Simulation summary

crystal; symmetry; case; functional; remark; result; expt.
CsNb(AsO₄)₂; C2/m; -; the Bethe-Salpeter equation (on r²SCAN's bands); -; "total oscillator strength f_tot of the first bright exciton 0.19 per nm³; exciton singlet–triplet splitting 74.9 meV; oscillator strength f of the lowest-energy bright exciton, maximized over light polarization 0.6 per nm³; E_b^BSE (lowest singlet exciton) 1.081 eV; E(first bright exciton) − E(S_1) 183 meV"; -
SnSO₄; C2/c; -; the Bethe-Salpeter equation (on r²SCAN's bands); -; "E_b^BSE (lowest singlet exciton) 0.623 eV; E(first bright exciton) − E(S_1) 287 meV; splitting between the lowest singlet and the first non-dark singlet 287 meV; total oscillator strength f_tot of the first bright exciton 0.58 per nm³; oscillator strength f of the lowest-energy bright exciton, maximized over light polarization 1.7 per nm³; exciton singlet–triplet splitting 636.6 meV"; -
Zr5Ir3B; P63/mcm; -; r²SCAN; -; atomic volume 18 Å³ per atom; -
KBi2; Fd-3m; -; GGA-PBEsol; -; line resistivity at 8 nm linewidth and 300 K (square cross-section) 46.5 μΩ-cm; -
Ho2AlGe2; Immm; -; r²SCAN; -; atomic volume 21 Å³ per atom; -
Sb₃AsO₆; P2₁; -; r²SCAN+rVV10; -; "mass density 5.33 g/cm^3; decomposition energy (negative if stable) 18 meV/atom; cohesive energy per atom 4.26 eV atom⁻¹"; -
Ba₂NpS₆; I-4m2; -; r²SCAN; -; "mass density 4.88 g/cm^3; decomposition energy (negative if stable) 19 meV/atom; cohesive energy per atom 4.67 eV atom⁻¹"; -
KLiBe2F6; I-42d; -; r²SCAN+rVV10; -; total magnetic moment per atom 0.0 μB/atom; -
KNa₂AgBr₄; I-4m2; -; r²SCAN+rVV10; -; E_f -1.5 eV atom⁻¹; -
InBr; Cmcm; -; r²SCAN; -; optical dielectric constant calculated with r2SCAN 7.64; electronic permittivity = 6.5
SiP₂; P-42₁m; -; r²SCAN; -; E_f -0.1 eV atom⁻¹; -
NaNbTe₂; R3m; gap: HSE06, wavelength: 1064, thickness: 500; an independent-particle absorption spectrum (r²SCAN+rVV10, shifted to HSE06's gap); on HSE06's gap; "α at λ = 1064 nm 0.00 per μm; theoretical maximum solar cell efficiency for a film 500 nm thick 21.6 %; 1064 nm refractive index 4.67; birefringence at 1064 nm 2.046"; -
Pt₂ZnAl₃; Pn-3m; -; r²SCAN+rVV10; -; "width of the hyperbolic energy window 0.00 eV; smallest principal value of ħω_p 6.96 eV"; -
AcSiH; Cmcm; -; GGA-PBEsol; -; "ω_log 23.6 meV; λ⟨ω²⟩ 505 meV²"; -
MgRh6BeP3; P-6m2; -; r²SCAN; -; E_f -0.7 eV atom⁻¹; -
ThIrSi; Pnma; -; r²SCAN; -; E_f -1.0 eV atom⁻¹; -
K2Au3In; Pmma; -; r²SCAN; -; Fermi velocity 6.88 10⁵ m/s; -
half-Heusler MgPtSb; -; -; r²SCAN; -; "smallest principal value of ħω_p 6.26 eV; solar absorptance α_s (flat surface) 40 %; plasmonic FOM (−Re ε/Im ε) at 300 nm 0.00; R at 300 nm 39 %; luminous transmittance in daylight (10 nm film) 73 %"; -
NaPtH₂; P4/mmm; -; r²SCAN; -; calculated energy gap 0.0 eV; -
BiOF; Pnma; -; HSE; -; calculated energy gap 4.6 eV; BiOF (P4/nmm): band gap = 3.6 eV (approximate value)
rock-salt MgSe; -; -; HSE; -; total magnetic moment per atom 0.0 μB/atom; -
TlGaS2; I4/mcm; -; a calculation of effective masses (r²SCAN on HSE06's structure, without spin-orbit coupling); -; "r²SCAN mean hole effective mass m_h* 0.83 m_0; electron density-of-states effective mass 0.39 m_0; electron effective mass in the lightest direction 0.17 m_0; m*_e along the heaviest axis 0.61 m_0; splitting between the lowest and next conduction bands at the conduction band minimum 2.79 eV; DOS effective mass m_d* for holes 1.89 m_0"; -
K₂Na₃(CN₂)₂(N₃); P1; -; r²SCAN; -; "mass density 2.12 g/cm^3; decomposition energy (negative if stable) 47 meV/atom; cohesive energy per atom 4.26 eV atom⁻¹"; -
Rh₂IrH; P-3m1; -; r²SCAN; -; total magnetic moment per atom 0.0 μB/atom; -